r2SCAN+rVV10 gives Ta3NbS8 (R3m) (remark: doubtful: it includes the strain energy of another functional's geometry) an enthalpy of formation of -1.26 eV/atom. DFT (LDA) gives a sheet of TlCdF2Br (P4mm) (1 layer) (remark: doubtful: it includes the strain energy of another functional's geometry) an enthalpy of formation of -1.52 eV/atom. MACE-MPA-0 (machine-learned potential) gives the Ba-La-Ag compound Ba₂LaAg₆ (P6/mmm, no. 191) an enthalpy of formation of -0.27 eV/atom. r2SCAN+SOC predicts that the vanadium molybdenum carbide VMoC (P3m1, no. 156) (remark: doubtful: it includes the strain energy of another functional's geometry) has an enthalpy of formation of -0.39 eV/atom. DFT-PBEsol predicts that the Ca-Au-Bi compound CaAuBi (F4̄3m, no. 216) has an enthalpy of formation of -0.74 eV/atom. DFT-r2SCAN predicts that RhAsS (Pca21) has an enthalpy of formation of -0.76 eV/atom. DFT-r2SCAN gives PbGe2Br6 (C2/m) (remark: doubtful: it includes the strain energy of another functional's geometry) an enthalpy of formation of -0.83 eV/atom. WC gives the magnesium beryllium cadmium telluride Mg₂BeCd₃Te₆ (P3m1, no. 156) an enthalpy of formation of -0.48 eV/atom. BLYP predicts that X1-La₂SiO₅ (remark: doubtful: it includes the strain energy of another functional's geometry) has an enthalpy of formation of -3.43 eV/atom. DFT (LDA) predicts that CrB-type TaB (remark: doubtful: it includes the strain energy of another functional's geometry) has an enthalpy of formation of -0.85 eV/atom. DFT-r2SCAN predicts that the gold tin arsenide AuSnAs (P3m1, no. 156) has an enthalpy of formation of -0.01 eV/atom. rVV10 gives a freestanding sheet of Ca₃Cu₂O₄Br₂ (I4/mmm, no. 139) (1-layer-thick film) an enthalpy of formation of -2.06 eV/atom. DFT-HSE06 gives Zr6RuTeSe (P-6) an enthalpy of formation of -0.77 eV/atom. optPBE-vdW predicts that the Mn-Au-Ga compound MnAu₂Ga (Fm3̄m, no. 225) (remark: doubtful: it includes the strain energy of another functional's geometry) has an enthalpy of formation of -0.05 eV/atom. DFT (LDA) gives AgCu₂PS₄ (Pmn2₁, no. 31) (remark: doubtful: it includes the strain energy of another functional's geometry) an enthalpy of formation of -0.32 eV/atom. DFT-PBEsol predicts that the La-Rh-Ga compound La₃Rh₂Ga₃ (P6̄2m, no. 189) has an enthalpy of formation of -0.64 eV/atom. DFT-HSE06 gives ordered Ta₃.₅Nb₀.₅N₃ (C2/m, no. 12) an enthalpy of formation of -1.04 eV/atom. vdW-DF3-opt2 predicts that the Hf-Cu-Zn compound Hf₅CuZn₄ (P4/mmm, no. 123) (remark: doubtful: it includes the strain energy of another functional's geometry) has an enthalpy of formation of -0.20 eV/atom. BEEF-vdW predicts that Zr12Ag2ZnGa (Fm-3) has an enthalpy of formation of -0.10 eV/atom. PET-MAD-S 1.6+D3(BJ) (machine-learned potential) predicts that ordered BaAgAs₀.₅Sb₀.₅ (P6̄m2, no. 187) has an enthalpy of formation of -0.93 eV/atom. MS0 gives Ga₄Se₃S₂ (C2/m, no. 12) (remark: doubtful: it includes the strain energy of another functional's geometry) an enthalpy of formation of -0.40 eV/atom. PET-OMAD-S+D3(BJ) (machine-learned potential) gives ZrS₂Br₂ (P1̄, no. 2) an enthalpy of formation of -1.44 eV/atom. r2SCAN+rVV10 gives V3C (Cmcm) an enthalpy of formation of -0.44 eV/atom. DFT-PBEsol gives Sc5CN4 (I4/m) an enthalpy of formation of -1.67 eV/atom. DFT-HSE06 predicts that ordered Cs₂MgPbAs₁.₅P₀.₅ (Fmm2, no. 42) (remark: doubtful: it includes the strain energy of another functional's geometry) has an enthalpy of formation of -0.42 eV/atom. r2SCAN+rVV10+SOC predicts that the Sc-Pt-Sn compound Sc₅Pt₄Sn (P4/mmm, no. 123) (remark: doubtful: it includes the strain energy of another functional's geometry) has an enthalpy of formation of -1.14 eV/atom. HSE06+D3(BJ) predicts that the hafnium tantalum selenide Hf₃TaSe₈ (P2/m, no. 10) (remark: doubtful: it includes the strain energy of another functional's geometry) has an enthalpy of formation of -1.33 eV/atom. DFT-HSE06 predicts that ordered Fe₃Ga₂Si₂.₅Ge₁.₅ (Amm2, no. 38) (remark: doubtful: it includes the strain energy of another functional's geometry) has an enthalpy of formation of 0.22 eV/atom. DFT-PBEsol gives the Co-Ni-Cu-Ru compound Co₄Ni₆CuRu (I4/mmm, no. 139) an enthalpy of formation of 0.09 eV/atom. r2SCAN+SOC predicts that ordered Ga₀.₂Al₀.₈P₀.₂Sb₀.₈ (Imm2, no. 44) (remark: doubtful: it includes the strain energy of another functional's geometry) has an enthalpy of formation of -0.30 eV/atom. PET-OMAD-S (machine-learned potential) predicts that Zn2C2P3N (Cc) has an enthalpy of formation of 0.43 eV/atom. PET-OMat-S+D3(BJ) (machine-learned potential) predicts that ordered Ga₀.₅Al₀.₂₅In₀.₂₅Te₀.₂₅Se₀.₂₅S₀.₅ (Cm, no. 8) has an enthalpy of formation of -0.56 eV/atom.